Within r²SCAN+rVV10, a (20-1)-oriented surface of Ta4PdCo2Se12 [C2/m] (NM calculation) is found to have an E_surf of 0.18 J/m2.

Within r2SCAN, MgKAsO4 [Pna2_1] is found to have a crystallographic density D_x of 3.03 g/cc, an E_hull (compound itself excluded from the hull) of 38 meV per atom and an atomization energy per atom of 4.52 eV atom⁻¹.

Within r2SCAN, IrSc3C4 [C2/m] is found to have a shear modulus of 132 GPa and a Young's modulus of 325 GPa.

CdTl2SiTe4 [I-42m] (temperature: 300, doping: 20) was studied in r2SCAN, where its complexity factor (n-type, 10²⁰ carriers/cm³, 300 K) equals 1.4, its n-type power factor anisotropy at room temperature (best-axis peak over worst-axis value at the same doping) equals 1.7, its p-type Fermi surface complexity factor N_v*K* at 10²⁰ cm⁻³ and 300 K equals 1.2 and its p-type power factor anisotropy at room temperature (best-axis peak over worst-axis value at the same doping) equals 3.5.

Within the study of doping limits (r²SCAN+rVV10, against HSE06's band edges), Ba3P4 [Fdd2] is found to have an n-type doping limit below the conduction band minimum of -0.56 eV, an E_F − E_V at the p-type doping limit of -0.28 eV and a higher of the two doping limits, each measured into the gap from its band edge of -0.28 eV.

Within r2SCAN, Al2ZnGeN4 [Pmn2_1] is found to have a bulk modulus of 199 GPa.

fresnoite-type V3Rb2O8 was studied in r²SCAN+rVV10 (remark: the magnetic order is undecided), where its maximum magnetic moment on an individual atom equals 0.61 Bohr magnetons, its saturation magnetization equals 0.05 T and its magnetic energy difference ΔE = E_other − E_FM (lowest-energy other order) equals 0.0 meV per magnetic atom.

Pd3Ni8As4 [Fm-3m] was studied in PBEsol, where its E_form equals -0.33 eV atom⁻¹.

A (111)-oriented surface of L12 AuCu3 [Pm-3m] was studied in r2SCAN, where its E_ad (intact H2O, r2SCAN) equals -0.31 eV.

MoSc6O12 [R-3] was studied in QSGW with the vertex, where its bandgap E_g (QSGW + vertex) equals 4.95 eV and its minimum direct band gap from QSGW with vertex corrections equals 5.05 eV.

The H interstitial in Zn6Ni7Ge2 [Fd-3m] was studied in r2SCAN, where its E_b of one added H atom equals -0.59 eV, its ΔV_rel(H_i) equals 2.7 Å^3 and its net spin moment change of the simulation cell after inserting one hydrogen atom equals 0.00 Bohr magnetons.

Within r²SCANh, Ta15Li16PO48 [Cm] is found to have a net spin moment of 0.00 μB per atom.

SrCa(O2)2 [C2/m] was studied in HSE06, where its calculated bandgap energy equals 4.50 eV.

Within r2SCAN, a (100)-oriented surface of Ta3ZrC4 [I4/mmm] is found to have an E_surf of 1.70 J/m2.

HfCuCsTe3 [P2_1/m] was studied in HSE06, where its calculated bandgap energy equals 0.62 eV.

Within r²SCAN+rVV10, Tl2Cu2SnTe4 [Fmm2] (remark: another defect is cheaper) is found to have a lowest antisite pair formation energy of 0.97 eV.